{"formula": "zinc-blende indium phosphide", "sg": "F4̄3m, no. 216", "case": "point defect Cr_In, spin state with total moment 3 μB for defect charge 0 and 4 μB for defect charge -1", "xc": "r2SCAN", "remark": "from an extrapolated curve; such barriers missed their lab check, and real ones can be far lower", "classical electron capture barrier at charge 0 from the configuration coordinate diagram [eV]": 0.00, "classical activation energy for hole capture at charge -1, from the CC diagram [eV]": 0.77}
{"formula": "gaseous SiMe3(nBu)", "case": "name: butyltrimethylsilane", "xc": "binary-encounter-Bethe (BEB) theory on G0W0 levels//ωB97X-D3(BJ)", "remark": "this method missed its lab check", "total electron-impact ionization cross section at the peak [Å²]": 25.2}
{"formula": "gas-phase formation of SiH₂Cl₂ and GeH₃Cl from SiHCl₃ and GeH₄ via ligand exchange", "xc": "r2SCAN-D4//ωB97X-D3(BJ)", "remark": "not checked against measurements", "Δ‡H at 298 K (singlet PES, referenced to separated reactants) [kJ mol⁻¹]": 189.0}
{"formula": "bare Ag(111)", "case": "ordered monolayer of the carboxylic acid C12H24O3 (R-COOH → RCOO* + ½ H2, R = 11-hydroxyundecyl), 5.56 molecules per nm², 2 per cell", "xc": "optB88-vdW on rev-vdW-DF2 geometries", "remark": "this kind of calculation missed its lab check; such changes were mostly too negative; noisy by about 0.05 eV", "ΔΦ [eV]": 0.44}
{"formula": "amorphous In-Ga-Zn-O (In:Ga:Zn = 2:3:1)", "case": "O atom (neighbours Zn at 1.91 Å (which has 4 O), In at 2.09 Å (5 O), In at 2.11 Å (5 O); 2.46 Å from the defect) at an O vacancy (charge 0; the missing O was bonded to 2 In and 1 Ga; nearest metals Ga at 1.5 Å, In at 1.7 Å, In at 2.5 Å, Ga at 2.8 Å and Zn at 3.1 Å), broadening width 1 eV, energies corrected to reproduce the experimental peak in ZnO", "xc": "r2SCAN with a full core hole", "remark": "such values missed their lab check; a learned potential made the glass", "X-ray absorption onset E_onset at the O K edge (0.25 Mb criterion) [eV]": 531.57, "spectral centroid E_c of the oxygen K-edge absorption in the range 528 to 548 eV [eV]": 538.34, "location of the 1st of 5 maxima in the O K-edge absorption cross-section [eV]": 533.3, "position of the 2nd of 5 oxygen K-edge absorption peaks [eV]": 537.1, "O K-edge absorption peak energy (3rd of 5 peaks) [eV]": 539.7, "E_peak (O K-edge XAS, peak 4 of 5) [eV]": 544.6}
{"formula": "clean InAs(111)B-(2×2) surface", "case": "reaction In(CH3)3(g) → In(CH3)2* + CH3* (dissociative adsorption) at two atoms of one trimer (bare As and bare As), 1.92 nm² slab cell", "xc": "RPBE//r2SCAN+rVV10", "remark": "not checked against measurements; other bonds change too", "reaction energy relative to the separated reactants [eV]": 0.54}
{"formula": "anatase titanium dioxide", "case": "point defect N_O, spin state with total moment 1 μB for defect charge 0 and 0 μB for defect charge -1", "xc": "DD-r2SCAN", "remark": "one charge is never the lowest (negative U); the host also self-traps holes; such values missed their lab check", "vertical photoluminescence energy for hole capture at charge -1 [eV]": 0.77, "Franck-Condon photoionization energy for hole release from charge 0 [eV]": 3.10}
{"formula": "amorphous Ga-Zn oxide (Ga:Zn = 5:1)", "case": "O atom (bonded to 1 Ga and 2 Zn; 3.11 Å from the defect) at interstitial H (charge -1; as a hydroxyl; nearest metals Ga at 2.3 Å, Ga at 2.4 Å, Ga at 2.6 Å, Ga at 2.7 Å and Zn at 3.1 Å)", "xc": "r2SCAN", "remark": "such values missed their lab check; a learned potential made the glass; metals trap two of the electrons", "C_Q(¹⁷O) [MHz]": 5.02, "η (EFG)": 0.61}
{"formula": "amorphous ternary oxide containing indium and zinc in a mole ratio of 1 to 3", "case": "In atom (with a share of the trapped electrons; neighbours O at 2.08, 2.09 and 2.17 Å; nearest metal In at 3.04 Å; 1.5 Å from the defect) at an O vacancy (charge 0; the missing O was bonded to 2 In and 2 Zn; nearest metals In at 1.5 Å, In at 2.0 Å, Zn at 2.5 Å, Zn at 2.9 Å and Zn at 3.0 Å)", "xc": "HSE06 ΔSCF on r2SCAN geometries", "remark": "not checked against measurements; a learned potential made the glass; includes a lasting rearrangement of the glass", "core-electron binding energy shift ΔCEBE of In 3d from the In mean in the defect-free film [eV]": -0.65}
{"formula": "Ag at the bcc W Σ5 (210)[001] symmetric tilt GB", "case": "1 solute atom per 0.90 nm²", "xc": "RPBE", "remark": "the same calculation in r2SCAN missed its lab check", "impurity segregation energy from substitutional solution in bulk tungsten, energetically most favourable site (negative if bound) [eV]": -1.40}
{"formula": "monoclinic hafnium oxide", "case": "Sn_Hf–Cuᵢ pair, charge 0, spin 1/2, about C1 symmetry, nucleus: O with 1 Cu at 2.03 Å and 3 Hf at 2.12 to 2.18 Å, 2.58 Å from the atom with the most spin", "xc": "DD-PBE0 on HSE06 geometries", "remark": "this charge is never the stable one", "isotropic part of the ¹⁷O hyperfine tensor [MHz]": -103, "anisotropic part b of the ¹⁷O hyperfine interaction (A∥ = a_iso + 2b) [MHz]": -13.0, "¹⁷O nuclear quadrupole coupling e²Qq/h [MHz]": -2.36, "Voronoi spin population of the atom [electrons]": 0.094}
{"formula": "amorphous Ga-Zn oxide (Ga:Zn = 1:1)", "case": "Ga atom (bonded to 5 O and 1 H; to 5 O without the defect; 1.80 Å from the defect) at interstitial H (charge -1; as H on metal; nearest metals Zn at 1.7 Å, Ga at 1.8 Å, Zn at 3.1 Å, Zn at 3.2 Å and Ga at 3.2 Å)", "xc": "LAK on r2SCAN geometries", "remark": "such values missed their lab check; a learned potential made the glass; usually not the lowest form at this charge", "nuclear quadrupole coupling constant C_Q of ⁷¹Ga [MHz]": -12.2}